Calculations on the ligand transfer O* + Htfac → O-H* + tfac* (tfac = trifluoroacetylacetonate), which hands tfac to a top Si atom (originally bonded to 4 O) on amorphous SiO2 at a free-OH density of 1.4 nm⁻² (1.45 nm² surface cell) with HSE06-D3(BJ)//r2SCAN+rVV10 (remark: not checked against measurements; one patch of a glass that a learned potential made; the site is in a strained three-membered ring; the surface is metastable, as it has a lower form) yield an E_ads of the reactant prior to reaction (more negative = stronger binding) of -0.60 eV and a reaction energy (from the separated reactants to the product, in the surface's lowest form found) of -1.49 eV. With rev-vdW-DF2//r2SCAN+rVV10, we obtain for the reaction Si3H8(g) + H* → SiH3* + Si2H6(g) (exchange with a surface group; the molecule's Si atom gives one of its own H atoms to the leaving group, and takes the surface's) at a surface Si atom on Si(111) surface with H termination (1.15 nm² surface cell) (remark: not checked against measurements) an adsorption energy before reaction, E(adsorbed) − E(separated) of -0.34 eV, a reaction energy from separated reactants to separated products of -0.27 eV, a reaction energy from separated reactants to adsorbed products, before desorption of -0.54 eV and an E_des (product) of 0.26 eV. Calculations on the reaction N-H* + Hf(OtBu)4 → N-Hf(OtBu)3* + tBuOH (first ligand exchange) on β-Si3N4(0001) terminated with 6.0 NH2 and 6.0 NH groups per nm² (1.50 nm² surface cell) with r2SCAN+rVV10 (remark: not checked against measurements) yield an adsorption energy before reaction, E(adsorbed) − E(separated) of -0.96 eV, a reaction energy from separated reactants to separated products of -0.09 eV, a reaction energy at the most stable site found, from separated reactants to separated products of -0.16 eV, a reaction energy from separated reactants to adsorbed products, before desorption of -0.49 eV and an E_des (product) of 0.40 eV. Calculations on the reaction SiH4(g) + H* → SiH3* + H2(g) (exchange with a surface group; the molecule's Si atom gives one of its own H atoms to the leaving group, and takes the surface's) at a surface Si atom on H-covered Si0.5Ge0.5(001)-2×1, strained to the lattice of Si (−2.0%) (2.36 nm² cell) with ωB97M-V//r2SCAN+rVV10 with a CCSD(T) cluster correction (remark: not checked against measurements; one random arrangement of the alloy) yield an adsorption energy before reaction, E(adsorbed) − E(separated) of -0.26 eV, a reaction energy from separated reactants to separated products of -0.14 eV, a reaction energy from separated reactants to adsorbed products, before desorption of -0.19 eV and an E_des (product) of 0.05 eV. Calculations on the etch step HCl(g) → Cl (on 1 Hf) + H (on 1 O) (HCl splitting its H-Cl bond, starting over Hf and O) on hydroxylated monoclinic HfO2(-111), with 2.3 terminal OH and 2.3 bridging OH per nm² (1.31 nm² cell) with HSE06-D3(BJ)//r2SCAN+rVV10 (remark: not checked against measurements) yield an E_ads of the reactant prior to reaction (more negative = stronger binding) of -0.60 eV and a ΔE from the separated reactants to the product of -1.70 eV. With ωB97M-V//r2SCAN+rVV10 with a CCSD(T) cluster correction, we obtain for the reaction C2H4(g) → C2H4* (addition to dangling bonds; one C atom bonds to the bare site) at a bare Si atom on otherwise H-saturated 4H-SiC(0001) (neighbouring Si atom carrying H, lateral cell area 0.98 nm²) (remark: not checked against measurements) an adsorption energy before reaction, E(adsorbed) − E(separated) of -0.21 eV and a ΔE_rxn from the separated reactants to the product of -0.98 eV. With rev-vdW-DF2//r2SCAN+rVV10, we obtain for the reaction O-H* + ZnMe2 → O-ZnMe* + CH4 (first ligand exchange) on hydroxylated β-Ga2O3(010), with 5.8 terminal OH and 5.8 bridging OH per nm² (1.37 nm² cell) (remark: not checked against measurements) an adsorption energy before reaction, E(adsorbed) − E(separated) of -0.54 eV, a reaction energy from separated reactants to separated products of -1.68 eV, a reaction energy from separated reactants to adsorbed products, before desorption of -1.80 eV and an E_des (product) of 0.12 eV. Calculations on the ligand transfer F* + Hhfac → hfac* + HF, which hands hfac to a top Hf atom (originally bonded to 6 F) on (-111) facet of HfF4 (1.78 nm² surface cell) with ωB97M-V//r2SCAN+rVV10 (remark: not checked against measurements) yield an E_ads of the reactant prior to reaction (more negative = stronger binding) of -1.13 eV, a reaction energy from the separated reactants to the separated products of -0.65 eV, a reaction energy from the separated reactants to the adsorbed products, before desorption of -1.16 eV and a reaction energy of the product desorption step of 0.51 eV. Calculations on the ligand transfer O* + NbF5 → O-NbF4* + F*, which hands F to a top Cu atom (originally bonded to 3 O) on clean CuO(111) (1.39 nm² surface cell) with rev-vdW-DF2//r2SCAN+rVV10 (remark: not checked against measurements; its electronic state is in doubt; r2SCAN+rVV10 distorts this crystal's cell) yield an E_ads of the reactant prior to reaction (more negative = stronger binding) of -1.42 eV and a ΔE from the separated reactants to the product of -1.02 eV. With ωB97M-V//r2SCAN+rVV10, we obtain for the ligand transfer F* + GeCl4 → Cl* + GeFCl3, which hands Cl to a top Al atom (originally bonded to 5 F) on alpha-AlF3 (01-12), 5-fold coordinated site (1.92 nm² surface cell) (remark: not checked against measurements) an E_ads of the reactant prior to reaction (more negative = stronger binding) of -0.71 eV and a reaction energy from the separated reactants to the adsorbed products, before desorption of -0.38 eV. Calculations on the reaction Ge-H* + Hf(NEtMe)4 → Ge-Hf(NEtMe)3* + HNEtMe (ligand exchange on a hydrogen-ended surface) on Ge(100)-2×1 with both atoms of every dimer capped by a single H (1.28 nm² surface cell) with r2SCAN+rVV10 (remark: not checked against measurements) yield an adsorption energy before reaction, E(adsorbed) − E(separated) of -0.84 eV, a reaction energy from separated reactants to separated products of -0.56 eV, a reaction energy from separated reactants to adsorbed products, before desorption of -0.98 eV and an E_des (product) of 0.41 eV.